Compound & Symmetry & System & Method & Result \\
\hline
LaPtAs & No. 109 & -1.5% biaxial strain in the (110) plane & SevenNet-0 (machine-learned potential) & energy difference ΔE with respect to the unstrained lattice 3.780 meV per atom; average in-plane stress (tensile positive) -1.752 GPa \\
KAuC$_{2}$ & No. 131 & +2.4% biaxial strain in the (001) plane & r²SCAN & energy difference ΔE with respect to the unstrained lattice 18.60 meV per atom; average in-plane stress (tensile positive) 4.779 GPa \\
AlN & Fm-3m & -2% biaxial strain in the (110) plane & r²SCAN & energy difference ΔE with respect to the unstrained lattice 15.97 meV per atom; average in-plane stress (tensile positive) -15.76 GPa \\
InSbSe$_{3}$ & No. 36 & -3% uniaxial strain along [100] & LDA & energy difference ΔE with respect to the unstrained lattice 5.701 meV per atom; uniaxial stress σ (positive in tension) -2.416 GPa \\
CaSc$_{2}$ZrO$_{6}$ & No. 146 & +1.2% shear strain between [11-20] and [0001] & r²SCAN & energy difference ΔE with respect to the unstrained lattice 0.419 meV per atom; tangential stress 0.895 GPa \\
Hf$_{3}$Fe$_{2}$Ni & No. 123 & +3% uniaxial strain along [100], other dimensions held & MACE-MPA-0 (machine-learned potential) & energy difference ΔE with respect to the unstrained lattice 9.780 meV per atom; uniaxial stress σ (positive in tension) 6.541 GPa \\
Ga$_{4}$Al$_{3}$PAs$_{6}$ & No. 160 & +1.5% uniaxial strain along [0001] & GGA-PBEsol & energy difference ΔE with respect to the unstrained lattice 2.039 meV per atom; uniaxial stress σ (positive in tension) 1.946 GPa \\
MoPt2-type WPt$_{2}$ & - & +2% biaxial strain in the (001) plane & EAM (force field) & energy difference ΔE with respect to the unstrained lattice 9.035 meV per atom; average in-plane stress (tensile positive) 4.344 GPa \\